Computed values

formula  case  theory  remark  apparent activation energy relative to the gas-phase reactant [eV]
reaction Ru(cymene)(tmm)* → Ru(cyclo[C(CH(CH3)2)CHCHC(CH2)CHCH])(tmm)* + H* on Ru(0001) precovered with 7.5 NH per nm²  1.59 nm² cell, cymene: p-cymene, tmm: trimethylenemethane  optB88-vdW//rev-vdW-DF2  the same calculation in rev-vdW-DF2 missed its lab check on clean surfaces' barriers; the layer has a lower arrangement that the search missed; any barrier to entering the layer is left out  -0.16